First-principles data

formula; case; method; remark; Fermi-referenced Ru 3d5/2 XPS binding energy calibrated to a single measured peak [eV]; Ru 3d5/2 core-level shift with respect to the substrate line [eV]; Ru 3d5/2 XPS shift due to initial-state effects, measured from the substrate's own peak [eV]; final-state relaxation term in BE(Ru 3d5/2) − BE(substrate Ru 3d5/2) [eV]
Ru(0001)-(2×2) with 0.25 ML of O in hcp sites; "surface Ru atom (bonded to H and 9 Ru, and to Al of the adsorbate; 1.2 Å below the adsorbate-free surface's top heavy atom) beside intact adsorbed AlHMe2, surface coverage 0.99 nm⁻²"; r²SCAN ΔSCF on r²SCAN+rVV10 geometries; "its lab check passed, but had no case like this; partly dissociated, with a bond stretched by over 18%; at best metastable, as a reacted form is lower"; 279.66; -0.34; -0.39; 0.05